Computed values

CuLa₂O₃F₂ (space group Cccm) / r²SCAN / enthalpy of formation: -3.21 eV atom⁻¹
Pb₂IrLu₅ (space group Ima2) / r²SCAN / enthalpy of formation: -0.66 eV atom⁻¹
Th2Co11Ni6 (space group R-3m) / r²SCAN / enthalpy of formation: -0.15 eV atom⁻¹
SrNiC₄N₄ (space group C2/m) / r²SCAN / enthalpy of formation: -0.15 eV atom⁻¹